Calculated properties

At the HSE06 on r2SCAN geometries level, a struck N lattice atom in aluminium nitride in P6_3mc (WZ, PKA coordinated by 4 Al, 192 atoms, 0 K, [-1 0.57 0.43 0.55] recoil, 33° to a PKA→bonded neighbor vector, impact parameter b = 1.0 Å for Al 1.6 Å downrange, single run, E_PKA = 20.6 eV) (remark: not checked against measurements) shows a stored defect energy after relaxation of 9.32 eV.
At the r2SCAN molecular dynamics level, a recoiling C atom in C in Fd-3m (bonded to 4 C, 184-atom cell at 0 K, kicked along [-1 0.19 0], 47° from pointing at a bonded neighbour, on a line that passes 0.7 Å from the C atom 3.5 Å ahead) (remark: not checked against measurements; run without spin, though a magnetic state lies lower) shows a stored energy of the relaxed damage for a recoil energy of 35.7 eV of 18.77 eV.
At the RPBE on r2SCAN geometries level, a struck O lattice atom in silicon(IV) oxide (α-quartz type, 2-fold Si coordination, 180 atoms per supercell, 0 K, a single 18.8 eV knock-on event about 3° off the stretching direction of one of the atom's bonds, at 43° to the vector to a bonded atom and 109° to the c axis, aimed 1.1 Å wide of the Si atom 1.2 Å downrange) (remark: not checked against measurements) shows a stored defect energy after relaxation of 8.14 eV.
According to r²SCAN, a recoiling Si atom in Si3N4 (β-Si3N4 structure, bonded to 4 N, 182-atom cell at 0 K, kicked along [0.23 0.03 -0.26 1], 60° from pointing at a bonded neighbour, on a line that passes 1.2 Å from the N atom 3.4 Å ahead, one trajectory after a recoil of 35.7 eV) (remark: not checked against measurements; run without spin, though a magnetic state lies lower) has a stored defect energy after relaxation of 14.77 eV.
At the RPBE on r2SCAN geometries level, a struck Hf lattice atom in hafnium(IV) oxide (monoclinic baddeleyite structure, axes a < b < c, β = 99°, bonded to 7 O, 192-atom cell at 0 K, kicked about 3° off [100], 33° from pointing at a bonded neighbour, on a line that passes 1.1 Å from the O atom 1.7 Å ahead, one trajectory after a recoil of 14.3 eV) (remark: not checked against measurements) shows a stored defect energy after relaxation of 2.86 eV.
According to r²SCAN, a recoiling Si atom in SiC in P63mc (4H polytype, on one of the polytype's inequivalent sites, bonded to 4 C, 192-atom cell at 0 K, kicked about 3° off the line of one of its bonds, away from that neighbour, 69° from pointing at a bonded neighbour, 69° from the c axis, on a line that passes 1.6 Å from the C atom 3.2 Å ahead, one trajectory after a recoil of 24.8 eV) (remark: not checked against measurements) has a stored defect energy after relaxation of 14.27 eV.
According to r2SCAN molecular dynamics, a struck O lattice atom in aluminum(III) oxide (corundum structure, PKA coordinated by 4 Al, 190-atom supercell, T = 0 K, recoil away from a neighbor about 3° off that bond axis, 45° from the direction to a bonded neighbor, 60° from the c axis, impact parameter 1.0 Å with the O atom 4.5 Å ahead) (remark: not checked against measurements) has a stored energy of the relaxed damage for a recoil energy of 35.7 eV of 11.67 eV.
At the r²SCAN level, a struck Mg lattice atom in magnesium monoxide in Fm-3m (E_PKA = 97.2 eV, one run, T = 0 K, 184 atoms, CN = 6 (O), initial velocity along [-0.1 0.11 -1], 8° off the PKA→bonded neighbor vector, impact parameter b = 0.3 Å to O 2.1 Å ahead) (remark: not checked against measurements) shows a stored defect energy after relaxation of 10.05 eV.
According to RPBE on r2SCAN geometries, a struck As lattice atom in gallium monoarsenide in F-43m (PKA coordinated by 4 Ga, 144-atom supercell, 0 K, recoil about 3° off [110] and 33° from the direction to a bonded neighbor, impact parameter 0.2 Å with the As atom 4.0 Å ahead, single trajectory, PKA energy 27.1 eV) (remark: not checked against measurements) has a stored defect energy after relaxation of 7.09 eV.
At the PBEsol on r2SCAN geometries level, a struck Ge lattice atom in germanium in Fd-3m (single 9.95 eV recoil event, 4 Ge nearest neighbours, 144-atom supercell at 0 K, initial velocity ~3° from [-1-1-1] and 69° from the vector to one of those neighbours, aimed to miss the Ge atom 4.2 Å ahead by 2.1 Å) (remark: not checked against measurements) shows a stored defect energy after relaxation of 4.45 eV.
According to r²SCAN, a struck Ge lattice atom in ordered Si0.5Ge0.5 in F-43m (single 13.1 eV recoil event, 4 Si nearest neighbours, 144-atom supercell at 0 K, initial velocity ~3° from [111] and 68° from the vector to one of those neighbours, aimed to miss the Si atom 4.1 Å ahead by 2.1 Å) (remark: not checked against measurements) has a stored defect energy after relaxation of 7.09 eV.
According to PBEsol on r2SCAN geometries, a struck N lattice atom in disilicon dinitride oxide (sinoite structure, c < b < a, PKA bonded to 3 Si, 200-atom supercell, 0 K, recoil along [0.34 0.45 -1], 51° from the direction to a bonded neighbor, impact parameter 1.3 Å with the Si atom 1.1 Å ahead, single trajectory, PKA energy 17.2 eV) (remark: not checked against measurements) has a stored defect energy after relaxation of 9.09 eV.